formula, case, method, remark, "E_seg at the most favorable segregation site, relative to a substitutional site in bulk Ru (negative if bound) [eV]"
Hf at the (10-11)[1-210] symmetric tilt grain boundary in hcp Ru, one solute atom per 0.66 nm², r2SCAN, this method missed its lab check, -0.52